Computed values

With HSE06, we obtain for an Al–H defect pair (Al_Hf–Hᵢ) in monoclinic HfO₂ (charge +1, spin 1/2, about C1 symmetry, nucleus: O with 3 Hf at 2.05 to 2.15 Å, 2.61 Å from the atom with the most spin) (remark: a lower, rearranged state exists; the sign means little, as η is near 1) a quadrupole coupling eQVzz/h of ¹⁷O of -0.75 MHz and a field-gradient asymmetry η of 0.94.

Calculations on an Al atom occupying a Zr lattice site (AlZr) in ordered Hf₀.₅Zr₀.₅O₂ (Pc, monoclinic) (polar orthorhombic phase, Hf and Zr in alternate (001) planes, charge +1, spin 1, about C1 symmetry, nucleus: O with 1 Al at 1.93 Å, 2 Hf at 2.13 to 2.42 Å and 1 Zr at 2.32 Å, 2.7 Å from the atom with the most spin) with DD-PBE0 on HSE06 geometries (remark: a lower, rearranged state exists; the sign means little, as η is near 1) yield a quadrupole coupling eQVzz/h of ¹⁷O of -1.22 MHz.

With r²SCAN on HSE06 geometries, we obtain for a Ga atom occupying an In lattice site (GaIn) in cubic In₂O₃ (charge +1, spin 1/2, on the In site with 6 O at a mean 2.18 Å, about C1 symmetry, nucleus: O with 1 Ga at 2.13 Å and 2 In at 2.23 to 2.34 Å, with the most spin) a quadrupole coupling eQVzz/h of ¹⁷O of -9.79 MHz and a net spin on the atom (in its Voronoi cell) of 0.611 electrons.

Calculations on a C interstitial defect (Cᵢ) in beta-Ga₂O₃ (C2/m, monoclinic) (charge +3, spin 1/2, about Cs symmetry, nucleus: O with 1 C at 1.37 Å and 2 Ga at 1.97 to 2.15 Å, 1.37 Å from the atom with the most spin, mean of 2 alike) with r²SCAN on HSE06 geometries (remark: this charge is never the stable one; the sign means little, as η is near 1) yield a quadrupole coupling eQVzz/h of ¹⁷O of 7.80 MHz.